Computed values

r²SCAN+D3(BJ) run on thiourea (CH4N2S) phase VI, 3 GPa finished: lattice parameter along the a axis = 6.634 angstrom, length of lattice vector b = 24.17 angstrom, c lattice constant = 5.391 angstrom, crystallographic density Dx = 1.755 g/cm3, mean nearest-neighbour distance = 1.140 angstrom, d_min(S–first shell) = 1.702 angstrom
PBEsol run on Sn2Cd4SeTe5 (#156) finished: V/N = 27.4 Å³ per atom
PET-MAD-S 1.6 (machine-learned potential) run on W6Mo (#12), 3 GPa finished: V/N = 15.7 Å³ per atom
PET-MAD-S 1.6+D3(BJ) (machine-learned potential) run on brookite TiO2 (Pbca), -0.75% uniaxial strain along [100] finished: strain energy per atom = 0.346 meV/atom, uniaxial stress σ (positive in tension) = -1.373 GPa
PBEsol run on Cd3Mg2S3Se2 (#44), uniaxially strained by +1% along [001] finished: hole eff. mass (directional harmonic avg.) = 0.428 mₑ, strain energy per atom = 0.171 meV/atom, uniaxial stress σ (positive in tension) = 0.246 GPa
TPSS run on Al2GaIn3As6 (#8), +2.4% biaxial strain parallel to (001) finished: V/N = 26.8 Å³ per atom
PBEsol run on Al4NiCoW2 (#99) finished: theoretical bandgap energy = 0.00 eV
PBEsol run on Co5O8 (#216) finished: magnetization M = 0.38 μB per atom